DFT results

Task: estimate the r²SCAN ΔSCF on r²SCAN+rVV10 geometries result for a C atom (in C12H15Hf; bonded to 3 C and Hf; one of 2 alike) of the adsorbed product of the step O-Hf(MeCp)2(OMe)* → O-HfH(MeCp)2* + H2C=O (earlier: Hf(MeCp)2Me(OMe) binds at O-H and loses Me as CH4) on α-cristobalite SiO₂(101) slab with single (Q3) silanols at a coverage of 4.9 nm⁻² (adsorbed at a surface density of 0.61 × 10¹⁴ per cm²) (remark: its lab check passed, but had no case like this; the product may have lower forms).
Answer: C 1s core-electron binding energy (CEBE) from the adsorbate-free substrate's vacuum level on a scale anchored to one measured line 290.54 eV